Simulation summary

Formula; Symmetry; System; Method; Remark; Result
low-density a-InGaZnO₄ model with ρ = 5.53 g·cm⁻³; -; O atom (bonded to 1 In and 2 Zn at 1.96 to 2.06 Å), defect-free, quenched sample 5; r2SCAN; "such values missed their lab check; a learned potential made the glass; the sign means little, as η is near 1"; "¹⁷O quadrupolar coupling constant C_Q -5.19 MHz; asymmetry parameter η of the electric field gradient tensor 0.99"
product complex of the gas-phase reaction Si(CH3)3(N(CH3)2) + HOSiH2OSiH2OH → Si(CH3)3(OSiH2OSiH2OH) + HN(CH3)2; -; "singlet; path: proton relay through the neighboring OH; second reactant: a molecular model of a pair of neighbouring silanols; surface modeled: silica"; ωB97M-V//ωB97X-D3(BJ); not checked against measurements; enthalpy relative to the separated reactants at 298 K -123.5 kJ/mol
O vacancy in the vicinity of the a-SiO₂/a-Hf₀.₅Zr₀.₅O₂ interface; -; 2.7 Å into the amorphous Hf0.5Zr0.5O2 from interface 1, at a site bonded to 2 Hf + 1 Zr; HSE06; "one site in one model; a metastable level; the glass itself may hold the carrier; includes a wider rearrangement of the stack; not converged with the cell's size; a lower structure may be missing; this method missed its lab check"; "+2/+1 CTL referenced to the VBM of amorphous Hf₀.₅Zr₀.₅O₂ 4.73 eV; separation between the amorphous Hf₀.₅Zr₀.₅O₂ conduction-band edge and the +2/+1 trap level, EC − Et 0.58 eV; +2/+1 CTL referenced to the VBM of amorphous SiO₂ 5.47 eV; separation between the amorphous SiO₂ conduction-band edge and the +2/+1 trap level, EC − Et 2.01 eV"
CoCl adsorbed on Si-terminated CoSi2(111); -; -; r²SCAN+rVV10//rev-vdW-DF2; the same calculation in rev-vdW-DF2 missed its lab check; E_form (ref. Co(s), HCl(g), H₂(g)) -1.05 eV
pristine (100) surface of TiN; -; "reaction EtOH → C2H5O* + H* (by C-H scission, with the H going to the surface's N; EtOH = ethanol), 1.16 nm² cell"; r²SCAN+rVV10; -; "Bader charge of the reacting Ti atom at the transition state 1.90 e; Bader charge of the reacting N atom at the transition state -1.73 e; Bader charge of the reacting C atom at the transition state -0.33 e; Bader charge of the reacting H atom at the transition state 0.35 e"
bare AlN(10-10); -; intact adsorbed SiH2Cl2, coverage 1.08 per nm²; r²SCAN on r²SCAN+rVV10 geometries; at best metastable, as a reacted form is lower; change in the vacuum energy level from the adsorbate-free to the adsorbate-covered surface -1.01 eV
model native oxide of Cu: Cu₂O(100), bridging OH coverage 5.6 per nm²; -; "reaction AlMe3 → C3H8Al* + H* (by C-H scission; AlMe3 = trimethylaluminium), 1.43 nm² cell, gas at 10 Pa"; transition-state theory on rev-vdW-DF2//r²SCAN+rVV10; "this method missed its lab check on sticking probabilities; a lower path may exist; with estimated vibrations"; lg(k/s⁻¹) for the reaction starting from the adsorbed state, 250 °C 0.4
Ge-doped monoclinic ZrO₂ (P21/c) with 9.38% of cation sites substituted; -; stress-free, one quasi-random Zr29Ge3O64 cell; r²SCAN+rVV10; "not checked against measurements; the monoclinic phase is strongly distorted"; "polycrystalline bulk modulus in the Hill approximation 198 GPa; shear modulus G (VRH) 84 GPa"
unpassivated IrO₂(110) surface; -; etch step XeF2(g) → F (on 1 Ir) + XeF (near the surface, with no covalent bond to it) (XeF2 breaking its Xe-F bond), 1.20 nm² cell; rev-vdW-DF2//r²SCAN+rVV10; "not checked against measurements; its electronic state is in doubt"; energy change from the separated reactants to the product -2.61 eV
Be-Ti co-doped wurtzite AlN with 8.33% Be and 8.33% Ti on the cation sites; -; stress-free, one quasi-random Al40Be4Ti4N48 cell; HSE06; -; "static dielectric constant perpendicular to c at fixed strain 8.80; ε∥(0) for E ∥ c at fixed strain 11.42"
AlMe3 adsorbed on fluorinated bixbyite Y2O3(111), with 9.3 F per nm²; -; coverage 0.52 per nm², intact; RPBE-D3//r²SCAN+rVV10; "not checked against measurements; one of several forms of this termination; counts from the monomer, though the vapour can be largely dimers"; E_ads (negative for stable adsorption) -1.64 eV
interstitial H in amorphous In-Ga-Zn oxide (In:Ga:Zn = 2:1:3); -; mean over samples; HSE06 (relaxed in HSE06) + transition-state theory with r²SCAN prefactors; "a learned potential made the glass; the activation energy is too high, to judge by measurements"; "log10(D [cm²/s]) (q = +1, T = 100 °C) -18.8; log10(D [cm²/s]) (q = +1, T = 200 °C) -15.1; log10(D [cm²/s]) (q = +1, T = 300 °C) -12.7; log10(D [cm²/s]) (q = +1, T = 400 °C) -11.0"
ordered In₀.₇₅Al₀.₂₅As; P4̄3m; P-on-Al substitution, an ordered alloy; DD-RSH-CAM; -; "max. stable charge state q 2 e; lowest stable net charge 0.00 e"
an isolated pair of neutral Ru and Rh atoms; -; lowest electronic state found, classical scattering by the repulsive part of the potential, Ru striking Rh at rest, by laboratory energy; scalar-relativistic r²SCAN; not checked against measurements; "nuclear stopping cross section at 198 eV 442 eV Å²; nuclear stopping cross section at 595 eV 897 eV Å²; nuclear stopping cross section at 1982 eV 1780 eV Å²; nuclear stopping cross section at 5946 eV 2920 eV Å²"
CH₂CNHCH₂_ads on rhodium (111); -; -; optB88-vdW//rev-vdW-DF2; the same calculation in rev-vdW-DF2 missed its lab check; formation energy taking CH₄(g), NH₃(g) and H₂(g) as reference states 2.61 eV
aqueous Si(OSi(OH)3)(OH)2-OSi(OH)3; -; before any attack on the bond shown by the dash; ωB97M-V/SMD//B3LYP-D4; -; "Wiberg bond index of the Si–O bond to the leaving group 0.71; charge of the central Si in Knizia's intrinsic atomic orbital scheme 1.98 e; leaving O atom charge (IAO) -1.02 e; orbital energy of the HOMO -11.515 eV; E(LUMO) (may correspond to a diffuse state) 0.442 eV"
rock salt AlN with La on 4.17% of the cation sites; -; stress-free, one quasi-random Al46La2N48 cell; LDA; the same calculation in r2SCAN+rVV10 missed its lab check; relative energy (wurtzite phase = 0) 313.5 meV per formula unit
Cu(111) (clean) vs. a-TiO₂ (4.1 OH nm⁻²); -; "initial uptake of HfCl4 after the inhibitor (dimethylamino)trimethylsilane (100 Pa; a layer with a one-molecule gap in each cell wherever it stays), precursor at 10 Pa"; transition-state theory on optB88-vdW//r²SCAN+rVV10 (no better than guessing on published processes); "r2SCAN+rVV10 missed its lab check on sticking probabilities; first steps on ideal surfaces, not a film's selectivity; one patch of a glass that a learned potential made; the limits are for a further step that takes 1 s or no time; this approach missed its lab check on selectivity"; "lower limit of log_10[R_uptake(Cu(111))/R_uptake(TiO₂)] at 150 °C -8.1; lower limit of log_10[R_uptake(Cu(111))/R_uptake(TiO₂)] at 250 °C -9.6; lower limit of log_10[R_uptake(Cu(111))/R_uptake(TiO₂)] at 350 °C -10.6; upper limit of the log10 uptake-rate ratio Cu(111)/TiO₂ at 150 °C 0.0; upper limit of the log10 uptake-rate ratio Cu(111)/TiO₂ at 250 °C 0.0; upper limit of the log10 uptake-rate ratio Cu(111)/TiO₂ at 350 °C 0.0"
H interstitial near the interface of fully strained Al₀.₅Ga₀.₅N on GaN(0001); -; 2.4 Å into the Al0.5Ga0.5N from interface 1, the Ga face, (0001), of GaN against Al0.5Ga0.5N, bonded to 1 N at charge +1, bonded to 2 Al + 1 Ga at charge -1; HSE06; "one site in one model; a metastable level; this method missed its lab check"; "0/-1 CTL relative to the GaN VBM 1.91 eV; Ec − E(0/-1), GaN 1.30 eV; 0/-1 CTL relative to the Al₀.₅Ga₀.₅N VBM 2.21 eV; Ec − E(0/-1), Al₀.₅Ga₀.₅N 1.94 eV"
As substituting for Si at the coincidence interface of B20 CoSi(001) with Ta-terminated WC-type TaN(0001); -; one solute atom per 1.54 nm², matched at 8:21 surface cells, rotated by 0°, TaN strained by -0.5% and -1.5%; r2SCAN; "this method missed its lab check; an idealized interface, with no sites tried inside the TaN; the host has moments that may be an artifact; the interface was relaxed in a higher electronic state; the conductor would break within itself first"; "ΔW_sep per solute atom (Rice-Wang), solute on the CoSi fracture surface, negative for embrittlement -1.08 eV; change in work of separation per unit area, solute on the CoSi fracture surface -0.11 J m-2"
the reactant complex of the gas-phase abstraction RhCl3 + CH3 → RhCl2 + CH3Cl; -; doublet; ωB97X-D3(BJ); a ground state's spin is unsure; entropy relative to the separated reactants at 298 K and 1 bar -139.5 J/(mol K)
dimerized Si(100) (2×1) with a monolayer of H, one on each dimer atom; -; "C atom (in C6H18N3Sn; bonded to 3 H and N; one of 6 alike) of the adsorbed product of the step Si-H* + Sn(NMe2)4 → Si-Sn(NMe2)3* + HNMe2, coverage 0.85 per nm²"; r²SCAN on r²SCAN+rVV10 geometries; the product may have lower forms; "net Bader charge of the carbon atom in the ground state 0.42 e; Bader charge of C with the core hole (hole charge included) -0.77 e; extra electrons in the adsorbate's Bader volumes with the core hole relative to the ground state (overestimate of charge transfer) 0.25; highest minus lowest initial-state C 1s core-level shift (CLS) among like atoms 0.14 eV"
SiO₂; P3₁21; α-quartz structure, in tension along [10-10], other stresses relaxed; r2SCAN; -; "length of the most stretched Si–O bond at 40% tensile strain 1.803 Å; length of the most stretched Si–O bond at 42.5% tensile strain 1.851 Å; length of the most stretched Si–O bond at 43.8% tensile strain 1.889 Å"
orthorhombic Pca21 HfO₂ in which Ce occupies 12.5% of the cation sites as a cluster of neighbouring dopants; -; stress-free, Hf28Ce4O64 cell; r²SCAN+rVV10; -; "crystal volume per cation-sublattice site 34.13 Å^3; mean polar off-site displacement of the anion sublattice from fluorite 0.267 Å"